Simulation summary

Compound  Space group  System  Functional  Remark  Top optical phonon [cm-1]
MoNbSi4  C2/m  -  r²SCAN  without LO-TO splitting  394
Zn2RuLa3  P4/mmm  -0.8% biaxial strain in the (001) plane  HISS  without LO-TO splitting  144